Calculated properties

antipolar Pbca phase of HfO2 with Al substituted on 12.5% of the cation sites and 3.12% of the O sites vacant for charge compensation, clamped to the polar phase's (001) plane at -2% biaxial strain, in its own lowest orientation, one quasi-random Hf28Al4O62 cell by r²SCAN (remark: not checked against measurements) => computed electronic band gap (counting any defect levels) 4.41 eV
orthorhombic antipolar ZrO2 (space group No. 61, Pbca) containing lanthanum on 6.25% and tantalum on 6.25% of its cation sites, clamped to the polar phase's (001) plane at 0% biaxial strain, in its own lowest orientation, one quasi-random Zr28La2Ta2O64 cell by HSE06 on r²SCAN+rVV10 geometries (remark: not checked against measurements) => computed electronic band gap (counting any defect levels) 5.13 eV